{"formula": "PtZn₂Ga", "sg": "#12", "xc": "DFT (r2SCAN)", "number of 4p electrons per gallium atom in filled states": 2.8, "occupied Ga 4p band centre relative to E_F [eV]": -4.47}
{"formula": "LaCuP₂", "sg": "#129", "xc": "DFT (r2SCAN)", "number of 5d electrons per lanthanum atom in filled states": 2.2, "number of 4f electrons per lanthanum atom in filled states": 0.2, "occupied La 4f band centre relative to E_F [eV]": -1.85, "number of 3d electrons per copper atom in filled states": 9.7, "occupied Cu 3d band centre relative to E_F [eV]": -3.13, "number of 3p electrons per phosphorus atom in filled states": 3.7}
{"formula": "La5AgIn4", "sg": "P4/mmm", "xc": "DFT (r2SCAN)", "number of 5d electrons per lanthanum atom in filled states": 2.2, "occupied La 5d band centre relative to E_F [eV]": -1.69, "number of 4f electrons per lanthanum atom in filled states": 0.1, "occupied La 4f band centre relative to E_F [eV]": -1.03, "number of 4d electrons per silver atom in filled states": 9.7, "occupied Ag 4d band centre relative to E_F [eV]": -5.00}
{"formula": "α-AgSO4", "sg": "C2/c", "xc": "DFT (r2SCAN)", "number of 4d electrons per silver atom in filled states": 9.4, "occupied Ag 4d band center relative to the valence band maximum [eV]": -2.86, "number of 3p electrons per sulfur atom in filled states": 1.2, "occupied S 3p band center relative to the valence band maximum [eV]": -6.84, "number of 2p electrons per oxygen atom in filled states": 4.8, "occupied O 2p band center relative to the valence band maximum [eV]": -3.73}
{"formula": "La₂Pd₅Ge", "sg": "#107", "xc": "DFT (r2SCAN)", "number of 5d electrons per lanthanum atom in filled states": 1.9, "occupied La 5d band centre relative to E_F [eV]": -2.99, "number of 4f electrons per lanthanum atom in filled states": 0.2, "occupied La 4f band centre relative to E_F [eV]": -2.43, "number of 4d electrons per palladium atom in filled states": 9.3, "occupied Pd 4d band centre relative to E_F [eV]": -3.10}
{"formula": "GdAuIn", "sg": "#189", "xc": "DFT (r2SCAN)", "number of 5d electrons per gadolinium atom in filled states": 2.1, "occupied Gd 5d band centre relative to E_F [eV]": -2.57, "number of 4f electrons per gadolinium atom in filled states": 7.1, "occupied Gd 4f band centre relative to E_F [eV]": -5.81, "number of 5d electrons per gold atom in filled states": 9.5, "occupied Au 5d band centre relative to E_F [eV]": -5.24}
{"formula": "Ni₂Fe₃Cr(PO₄)₆", "sg": "#146", "xc": "r²SCAN+U", "number of 3d electrons per nickel atom in filled states": 8.2, "occupied Ni 3d band center relative to the valence band maximum [eV]": -2.83, "number of 3d electrons per iron atom in filled states": 5.6, "occupied Fe 3d band center relative to the valence band maximum [eV]": -5.56, "number of 3d electrons per chromium atom in filled states": 3.9, "occupied Cr 3d band center relative to the valence band maximum [eV]": -3.65}
{"formula": "ordered Sr₀.₂₅Ca₀.₇₅Se", "sg": "#65", "xc": "r²SCAN+rVV10", "number of 4p electrons per selenium atom in filled states": 5.4, "occupied Se 4p band center relative to the valence band maximum [eV]": -1.46}
{"formula": "CaMg₃Ge₂", "sg": "#12", "xc": "DFT (r2SCAN)", "number of 4s electrons per germanium atom in filled states": 1.7, "occupied Ge 4s band centre relative to E_F [eV]": -8.67, "number of 4p electrons per germanium atom in filled states": 4.2, "occupied Ge 4p band centre relative to E_F [eV]": -2.62}
{"formula": "Ba₂Pd₆GaSn", "sg": "#12", "xc": "DFT (r2SCAN)", "number of 5p electrons per barium atom in filled states": 6.0, "occupied Ba 5p band centre relative to E_F [eV]": -13.60, "number of 4d electrons per palladium atom in filled states": 9.5, "occupied Pd 4d band centre relative to E_F [eV]": -2.79, "number of 4s electrons per gallium atom in filled states": 1.3, "occupied Ga 4s band centre relative to E_F [eV]": -6.77}
{"formula": "KPaN₂", "sg": "#166", "xc": "DFT (r2SCAN)", "number of 2p electrons per nitrogen atom in filled states": 3.9, "occupied N 2p band center relative to the valence band maximum [eV]": -1.51}
{"formula": "LaBi₂Cu₂O₄Se₂", "sg": "#139", "xc": "r²SCAN+rVV10", "number of 4p electrons per selenium atom in filled states": 4.8, "occupied Se 4p band centre relative to E_F [eV]": -3.17}
{"formula": "RuRhZnSi", "sg": "#216", "xc": "DFT (r2SCAN)", "number of 4d electrons per ruthenium atom in filled states": 7.7, "occupied Ru 4d band centre relative to E_F [eV]": -2.42, "number of 4d electrons per rhodium atom in filled states": 8.5, "occupied Rh 4d band centre relative to E_F [eV]": -3.01, "number of 3d electrons per zinc atom in filled states": 9.9, "occupied Zn 3d band centre relative to E_F [eV]": -7.45}
{"formula": "Sc₂NbRu₃", "sg": "#65", "xc": "DFT (r2SCAN)", "number of 3d electrons per scandium atom in filled states": 1.8, "occupied Sc 3d band centre relative to E_F [eV]": -2.07, "number of 4d electrons per niobium atom in filled states": 4.0, "occupied Nb 4d band centre relative to E_F [eV]": -2.94, "number of 4d electrons per ruthenium atom in filled states": 7.4, "occupied Ru 4d band centre relative to E_F [eV]": -2.27}
{"formula": "C₂₁H₃₀AgF₆Sb", "sg": "#146", "xc": "r²SCAN+rVV10", "number of 4d electrons per silver atom in filled states": 9.7, "occupied Ag 4d band center relative to the valence band maximum [eV]": -2.55, "number of 2p electrons per carbon atom in filled states": 2.9, "occupied C 2p band center relative to the valence band maximum [eV]": -3.77, "number of 5s electrons per antimony atom in filled states": 0.6, "occupied Sb 5s band center relative to the valence band maximum [eV]": -9.43}
{"formula": "TaIrGa", "sg": "#189", "xc": "DFT (r2SCAN)", "number of 5d electrons per tantalum atom in filled states": 3.9, "occupied Ta 5d band centre relative to E_F [eV]": -3.17, "number of 5d electrons per iridium atom in filled states": 7.9, "occupied Ir 5d band centre relative to E_F [eV]": -3.85, "number of 4s electrons per gallium atom in filled states": 1.1, "occupied Ga 4s band centre relative to E_F [eV]": -7.99}